Calculated properties

RPBE gives volume diffusion of silicon in tungsten (remark: the same calculation in r2SCAN missed its lab check) an Em of the substitutional Si–W vacancy pair of 1.79 eV.